r²SCAN gives half-Heusler TiPtGe a volume per atom of 18 Å³/atom.
ensemble Monte Carlo (on r2SCAN's valleys corrected by HSE06) predicts that YAg₃Se₃ (#148) (bands: hse06, direction: fastest, kelvin: 300, field: 100, length: 50) has a peak drift velocity v_p of electrons of 1.52 10⁷ cm/s, an electric field to reach 90% of the maximum electron drift velocity of 25 kV/cm, a mean electron velocity over the first 50 nm of travel (E = 100 kV/cm) of 2.94 10⁷ cm/s and a longitudinal electron mobility (∥ E, Monte Carlo) of 620 cm²/(V s).
AMSET without the carriers' screening of phonons (r2SCAN's bands fitted to HSE06's, with spin-orbit coupling) gives Li₃Ti₄Ir₄CuSi₄ (#215) (temperature: 900, bands: hse06, carriers: holes, doping: 19) a Seebeck coefficient calculated with AMSET at 900 K and a hole concentration of 10¹⁹ cm⁻³ of 504 μV/K, an AMSET-calculated p-type power factor maximized over carrier concentration at 900 K of 23.3 μW/(cm K²), an AMSET best-axis power factor S²σ at optimal hole doping at 900 K of 23.3 μW/(cm K²), a thermoelectric power factor (PF) anisotropy ratio, best/worst axis, with hole doping optimized for the best axis (AMSET, T = 900 K) of 1.0 and a p-type zT_max at 900 K for an assumed κ_lat of 1.02.
r2SCAN+rVV10 gives HfZrNbTe₂ (#107) a shear modulus of elasticity of 38 GPa and a Young's modulus of elasticity of 92 GPa.